DFT results

We ran r2SCAN on Cd₂HgSTe₂ [P3m1, no. 156] and found that its formation energy is -0.48 eV atom⁻¹.

We ran MS2 on Au₆InSn [Fm3̄m, no. 225] and found that its formation energy is -0.09 eV atom⁻¹.

When CsLi₂ScBr₆ [R3̄, no. 148] is calculated with optB88-vdW, the formation energy is -2.20 eV atom⁻¹.

We ran LDA on Ti₃Au₂NiGaAl₂ [Amm2, no. 38] (remark: doubtful: it includes the strain energy of another functional's geometry) and found that its formation energy is -0.55 eV atom⁻¹.

We ran r2SCAN on Pt₂CuAl [Cmmm, no. 65] and found that its formation energy is -0.71 eV atom⁻¹.

We ran r²SCAN-L on Zr₆N [P3̄1m, no. 162] and found that its formation energy is -0.56 eV atom⁻¹.

When CaTiCu₂ [P4/mmm, no. 123] is calculated with MACE-MPA-0 (machine-learned potential), the formation energy is -0.03 eV atom⁻¹.

When Rb₄TlF₅ [I4, no. 79] is calculated with PET-MAD-S 1.6 (machine-learned potential), the formation energy is -2.70 eV atom⁻¹.

When LaGeN₂F [Cmcm, no. 63] is calculated with vdW-DF-C09, the formation energy is -1.37 eV atom⁻¹.

When Ga4As3Sb [I-42m] is calculated with HSE06, the formation energy is -0.39 eV atom⁻¹.

When In₅P₂As₂Sb [Cm, no. 8] is calculated with r2SCAN, the formation energy is -0.34 eV atom⁻¹.

We ran LDA on CaIrN [P4₂/mmc, no. 131] and found that its formation energy is -0.85 eV atom⁻¹.

When ZrTiGeS6 [P3m1] is calculated with rVV10, the formation energy is -1.13 eV atom⁻¹.

We ran LDA on VPd₂Au [P4/mmm, no. 123] and found that its formation energy is -0.22 eV atom⁻¹.

When GaB₂N₂P [I4̄m2, no. 119] is calculated with vdW-DF2, the formation energy is -0.23 eV atom⁻¹.

When rock-salt CaO [Fm-3m] is calculated with r2SCAN, the formation energy is -3.25 eV atom⁻¹. Experiment gives CaO (Fm-3m) a formation enthalpy of -634.9 kJ/mol (cubic, 298 K).